First-principles data

formula, system, method, remark, standard reduction potential on the SHE scale [V]
cathodic half-reaction converting [CoCl2(H2O)4]⁺ to neutral [CoCl2(H2O)4] in aqueous media, -, ωB97M-V/SMD//B3LYP-D4 with 12 explicit outer waters, the method's mean absolute error on like measurements is 0.19 V, 1.83
the aqueous half-reaction [RuF(H2O)5]³⁺ + e⁻ ⇌ [RuF(H2O)5]²⁺, -, r2SCAN-D4/SMD//B3LYP-D4 with no outer waters and a literature proton hydration energy, the same calculation in ωB97M-V/SMD missed its lab check; the method's mean absolute error on like measurements is 0.26 V, 1.86
aqueous half-reaction [Fe(NO3)(H2O)5]²⁺ + e⁻ ⇌ [Fe(NO3)(H2O)5]⁺, "ligand, in any protonation state: nitrate", r2SCAN-D4/SMD//B3LYP-D4 with no outer waters and a literature proton hydration energy, the same calculation in ωB97M-V/SMD missed its lab check; the method's mean absolute error on like measurements is 0.26 V, 0.90
the aqueous half-reaction [MoOCl2(OH)2(H2O)]⁻ + H⁺ + e⁻ ⇌ [MoCl2(OH)3(H2O)]⁻, -, ωB97M-V/SMD//B3LYP-D4 with 12 explicit outer waters, the method's mean absolute error on like measurements is 0.19 V, 0.08
aqueous half-reaction [MoO(OH)(H2O)4]²⁺ + e⁻ ⇌ [Mo(OH)3(H2O)3]⁺, -, ωB97M-V/SMD//B3LYP-D4 with no outer waters and a literature proton hydration energy, this method missed its lab check; the method's mean absolute error on like measurements is 0.49 V, 0.42
aqueous half-reaction [Sn(C2O4)(OH)2(H2O)2] + 2 e⁻ ⇌ [Sn(C2O4)(OH)2]²⁻ + 2 H2O, "ligand, in any protonation state: oxalate", r2SCAN-D4/SMD//B3LYP-D4 with 12 explicit outer waters, the method's mean absolute error on like measurements is 0.30 V, -0.22
aqueous half-reaction [Fe(CN)6]³⁻ + e⁻ ⇌ [Fe(CN)6]⁴⁻, "ligand, in any protonation state: cyanide", PBE0-D3(BJ)/SMD//B3LYP-D4 with no outer waters and a literature proton hydration energy, "the same calculation in ωB97M-V/SMD missed its lab check; the method's mean absolute error on like measurements is 0.38 V; a species' energy may be somewhat high, as it was relaxed in another filling of its open shell", -0.20
aqueous half-reaction [MoOCl2(H2O)3] + e⁻ ⇌ [MoCl2(OH)2(H2O)2]⁻, -, LC-ωPBE-D3(BJ)/SMD//B3LYP-D4 with no outer waters and a literature proton hydration energy, the same calculation in ωB97M-V/SMD missed its lab check; the method's mean absolute error on like measurements is 0.44 V, -0.28